Computed values

r2SCAN+rVV10 run on Ba2I3Br in C2/m, #12 finished: number of electrons in occupied 5p states per Ba atom = 6.0, centroid of the occupied Ba 5p PDOS (E_VBM = 0) = -11.99 eV, number of electrons in occupied 5p states per I atom = 5.7, centroid of the occupied I 5p PDOS (E_VBM = 0) = -0.87 eV, number of electrons in occupied 4p states per Br atom = 5.8, centroid of the occupied Br 4p PDOS (E_VBM = 0) = -2.07 eV
r2SCAN run on La3BCCl3 in P21/m finished: number of electrons in occupied 2p states per C atom = 3.1, barycentre of the filled part of the C 2p band referenced to the Fermi energy = -2.84 eV, number of electrons in occupied 3p states per Cl atom = 5.4, barycentre of the filled part of the Cl 3p band referenced to the Fermi energy = -5.94 eV
r2SCAN run on ScMo2 in Fd-3m finished: number of electrons in occupied 3d states per Sc atom = 1.7, barycentre of the filled part of the Sc 3d band referenced to the Fermi energy = -1.21 eV, number of electrons in occupied 4d states per Mo atom = 5.3, barycentre of the filled part of the Mo 4d band referenced to the Fermi energy = -2.00 eV
r2SCAN run on CaAlTeO6 in P-31c, #163 finished: number of electrons in occupied 2p states per O atom = 5.0, barycentre of the filled part of the O 2p band referenced to the Fermi energy = -2.16 eV
r2SCAN+rVV10 run on C12H17ClO3 in P-1, #2 finished: number of electrons in occupied 2p states per C atom = 2.8, centroid of the occupied C 2p PDOS (E_VBM = 0) = -4.72 eV, number of electrons in occupied 1s states per H atom = 0.7, centroid of the occupied H 1s PDOS (E_VBM = 0) = -5.00 eV, number of electrons in occupied 2p states per O atom = 4.7, centroid of the occupied O 2p PDOS (E_VBM = 0) = -3.47 eV
r2SCAN run on LiNi2P2 in I4/mmm, #139 finished: number of electrons in occupied 3d states per Ni atom = 8.9, barycentre of the filled part of the Ni 3d band referenced to the Fermi energy = -2.63 eV, number of electrons in occupied 3p states per P atom = 3.9, barycentre of the filled part of the P 3p band referenced to the Fermi energy = -5.07 eV
r2SCAN run on CsBO2 in R-3c finished: number of electrons in occupied 5p states per Cs atom = 5.9, centroid of the occupied Cs 5p PDOS (E_VBM = 0) = -6.77 eV, number of electrons in occupied 2p states per B atom = 1.1, centroid of the occupied B 2p PDOS (E_VBM = 0) = -4.72 eV, number of electrons in occupied 2p states per O atom = 5.0, centroid of the occupied O 2p PDOS (E_VBM = 0) = -2.68 eV
r2SCAN+rVV10 run on YScSe3 in C2, #5 finished: number of electrons in occupied 4d states per Y atom = 1.8, number of electrons in occupied 3d states per Sc atom = 1.6, number of electrons in occupied 4p states per Se atom = 4.7, centroid of the occupied Se 4p PDOS (E_VBM = 0) = -2.22 eV
r2SCAN run on MgNbRh2 in Fm-3m, #225 finished: number of electrons in occupied 4d states per Nb atom = 4.2, barycentre of the filled part of the Nb 4d band referenced to the Fermi energy = -3.45 eV, number of electrons in occupied 4d states per Rh atom = 8.4, barycentre of the filled part of the Rh 4d band referenced to the Fermi energy = -3.38 eV
r2SCAN run on GaZr6N4 in Cmcm, #63 finished: number of electrons in occupied 2p states per N atom = 4.1, barycentre of the filled part of the N 2p band referenced to the Fermi energy = -5.22 eV
r2SCAN run on Th3Ga2 in P4/mbm, #127 finished: number of electrons in occupied 4p states per Ga atom = 2.1, barycentre of the filled part of the Ga 4p band referenced to the Fermi energy = -1.63 eV
r2SCAN run on La7Co2Sn3 in Cmmm, #65 finished: number of electrons in occupied 5d states per La atom = 2.2, barycentre of the filled part of the La 5d band referenced to the Fermi energy = -1.83 eV, number of electrons in occupied 4f states per La atom = 0.2, barycentre of the filled part of the La 4f band referenced to the Fermi energy = -1.34 eV, number of electrons in occupied 3d states per Co atom = 7.9, barycentre of the filled part of the Co 3d band referenced to the Fermi energy = -2.24 eV